DFT results

- La2Ni3Ge5(121) slab (Ibam), spin-paired calculation: r2SCAN WF 2.93 eV
- PdPtGe (I-4m2): r2SCAN atomic volume 16.5 Å³/atom
- Ga2GeTe (I-42d): HSE06 calculated lowest direct bandgap 1.13 eV, calculated band gap with SOC 0.94 eV
- cobalt(II) orthovanadate (Co3V2O8) (R-3m): r2SCAN+U G 59 GPa, modulus of elasticity 155 GPa
- CsPr5Ru9Ir3Si10Sb2 (Pmm2): r2SCAN G 54 GPa, modulus of elasticity 137 GPa
- MgFe5O9 (P-1): r2SCAN+U heat of formation -1.78 eV per atom
- BeWN2 (P63mc): r2SCAN calculated E_gap 1.39 eV
- Nb2SiP2(001) slab (Pmmn), slab: large: BEEF-vdW, on RPBE's structures BEEF-vdW hydrogen adsorption energy E_ads -0.39 eV